hafnium silicide (Hf2Si) (I4/mcm, no. 140), +3% [100] uniaxial strain, lateral dimensions fixed by r²SCAN => mean nearest-neighbor separation 2.735 angstrom, distance from silicon to the closest atom in its first coordination shell 2.584 angstrom, maximum first-shell Si–neighbour separation r_max 2.833 angstrom
STaTe3Ti (P3m1, no. 156), fixed ZrTaSTe3 cell by r²SCAN+D3(BJ) => mean nearest-neighbor separation 2.689 angstrom, mean bond length between the Ti site and its 6 nearest neighbours 2.760 angstrom
Ti-Ag compound Ti2Ag5 (I4/mmm, no. 139), +1.5% [100] uniaxial strain, lateral dimensions fixed by r²SCAN => mean nearest-neighbor separation 2.870 angstrom, distance from silver to the closest atom in its first coordination shell 2.899 angstrom, maximum first-shell Ag–neighbour separation r_max 2.942 angstrom
As3B3Ga2Sb2 (Imm2, no. 44), fixed Al2B3As3Sb2 cell by r²SCAN => mean nearest-neighbor separation 2.251 angstrom, mean bond length between the Ga site and its 4 nearest neighbours 2.484 angstrom